DFT results

| Compound | Symmetry | Case | Theory | Result |
|---|---|---|---|---|
| spinel FeV$_2$O$_4$ | - | Au dopant on a Fe site, 1 in 4 | DFT (PBEsol) | density of states within about 0.4 eV of the Fermi energy 0.743 states/eV per atom; spin polarisation in the vicinity of the Fermi level 82.63 %; total spin moment per cell 2.865 μB; largest on-site spin moment 3.181 μB |
| rhombohedral Be$_{17}$Zr$_2$ | R$\bar{3}$m | neutral vacancy on the Be sublattice (12-fold site), 38-atom cell | HSEsol+SOC | density of states within about 0.4 eV of the Fermi energy 0.157 states/eV per atom |
| orthorhombic InRuGa | Cmcm | - | OFR2 | density of states within about 0.4 eV of the Fermi energy 0.398 states/eV per atom |
| trigonal Zr$_8$Ga$_4$CN$_3$ | P$\bar{3}$m1 | neutral native C interstitial, 48-atom cell | r2SCAN+D3(BJ) | density of states within about 0.4 eV of the Fermi energy 0.362 states/eV per atom |